Simulation summary

## amorphous InGaZnO4 with a low mass density of 5.24 g cm⁻³, Zn atom (bonded to 4 O; 3.93 Å from the defect) at an O vacancy holding two H (charge +2; as one H on metal and a hydroxyl; the missing O was bonded to 2 Ga and 1 Zn; nearest metals Ga at 1.7 Å, Ga at 1.9 Å, In at 4.0 Å, Ga at 4.0 Å and Zn at 4.2 Å)
DFT-r2SCAN results
remark: such values missed their lab check; a learned potential made the glass
electric quadrupole interaction constant C_Q(⁶⁷Zn): 27.0 MHz
EFG asymmetry parameter η: 0.73